First-principles data

orthorhombic HgCuSeCl (Pbam, no. 55); r2SCAN shifted to the HSE06 gap; a-axis refractive index at 589 nm 2.98; refractive index along the b axis at 589 nm 3.35; refractive index at 589 nm for light polarized along c 2.59